monoclinic ruthenium tetroxide (C2/c, monoclinic) was studied in r2SCAN, where its theoretical energy band gap equals 2.74 eV.

trigonal Al2B2MgO7 (P-31c, trigonal) was studied in HSE06, where its theoretical energy band gap equals 6.76 eV.